Q: What does ωB97M-V//ωB97X-D3(BJ) give for gaseous CCl2BrI (name: bromodichloroiodomethane)?
A: The vertical ionization energy is 9.72 eV.

Q: What does ωB97M-V//PBE0-D3(BJ) give for the gas-phase reaction GaH2Me → GaH + CH4 (remark: not checked against measurements)?
A: The activation enthalpy at 298 K (one step) is 271.4 kJ/mol, the Gibbs energy of activation at 298 K and 1 bar (one step) is 268 kJ/mol, the Gibbs energy of activation at 500 K and 1 bar (one step) is 265 kJ/mol and the Gibbs energy of activation at 700 K and 1 bar (one step) is 261 kJ/mol.

Task: estimate the DFT-r2SCAN result for substitutional F at the O site in low-density amorphous InGaZnO4 (ρ = 4.75 g/cm³) (at an O site originally bonded to Ga at 1.83 Å, Zn at 2.00 Å, In at 2.06 Å) (remark: a learned potential made the glass; not checked against measurements; one site in one model).
Answer: reaction energy of filling the O vacancy (negative if favourable) (from ½F2, charge 0 when empty and +1 when filled, Fermi level at the conduction band minimum) -4.36 eV and reaction energy of filling the O vacancy (negative if favourable) (from ½F2, charge +2 when empty and +1 when filled, Fermi level at the conduction band minimum) -4.84 eV

Task: estimate the RPBE ΔSCF on r2SCAN+rVV10 geometries result for a C atom (bonded to 3 H and N; one of 3 alike) of intact adsorbed NMe3 on adsorbate-free Rh (111) facet (coverage 1.01 per nm²) (remark: not checked against measurements).
Answer: core-level C 1s binding-energy shift (relative to C bonded to 3 H and N in gaseous NMe3, after adding the adsorbate-free surface's work function) -0.79 eV

Q: What does ωB97X-D3(BJ) give for gaseous SeS2 (name: selenium disulfide)?
A: The harmonic wavenumber (mode 1 of 3 in ascending order) is 200 cm-1, the harmonic wavenumber (mode 2 of 3 in ascending order) is 471 cm-1 and the harmonic wavenumber (mode 3 of 3 in ascending order) is 538 cm-1.

Task: estimate the transition-state theory with Eckart tunneling on PBE0-D3(BJ)//ωB97X-D3(BJ) result for the gas-phase silylation TiF4 + Si2Cl6 → Ti(SiCl3)F3 + SiCl3F (remark: not checked against measurements; a far lower saddle may exist; another path may be far faster).
Answer: log10 of the rate constant in cm³ molecule⁻¹ s⁻¹ (100 °C, high-pressure limit) -42.6, log10 of the rate constant in cm³ molecule⁻¹ s⁻¹ (200 °C, high-pressure limit) -36.7, log10 of the rate constant in cm³ molecule⁻¹ s⁻¹ (300 °C, high-pressure limit) -32.8 and log10 of the rate constant in cm³ molecule⁻¹ s⁻¹ (400 °C, high-pressure limit) -30.1

Q: What does r2SCAN+rVV10 give for a rearranged configuration of the OH-covered amorphous SiO2 surface after exchange of 4.1 OH groups per nm² for F (1.45 nm² cell) (remark: a rebuilt layer, which a real surface needn't reach; from a provisional projection; one patch of a glass that a learned potential made)?
A: The mean ICOHP of the intact back bonds to O before the modification (surface Si bonded to 1 F of the added atoms) is -8.86 eV and the mean ICOHP of the intact back bonds to O after the modification (surface Si bonded to 1 F of the added atoms) is -9.02 eV.

Q: What does RPBE on r2SCAN+rVV10 geometries give for t-PbTiO3(001) (space group P4mm) between Ni-terminated NiAl(001) electrodes in short circuit (17 cation planes thick, ending in PbO, CsCl-type NiAl strained to fit the film, abrupt single-domain model) (remark: not checked against measurements)?
A: The out-of-plane electric field in the film (negative if it opposes the polarization) is -2.0 MV/cm.